{"compound": "InNdNi4", "space_group": "F-43m", "system": "(110) surface plane", "method": "RPBE", "RPBE E_ads(CO, molecular) [eV]": -1.82}
{"compound": "Co2Ni2SbSm", "space_group": "Cmmm", "system": "(010) surface plane", "method": "RPBE", "RPBE E_ads(CO, molecular) [eV]": -1.51}
{"compound": "InNi4Tm", "space_group": "F-43m", "system": "(111) surface plane", "method": "RPBE", "RPBE E_ads(CO, molecular) [eV]": -2.00}